Simulation summary

crystal	case	functional	computed band gap Eg [eV]	measured
cubic perovskite LaAlO₃	uniaxial strain ε = -1.5% along [110]	WC	3.24	unstrained LaAlO3 (perovskite): band gap 5.6 eV (d-state bandgap)